First-principles data

SnBiInTe4, nanosheet, in-plane strain: +0.75%, biaxial | HSE06@PBE | calculated direct band gap: 1.010 eV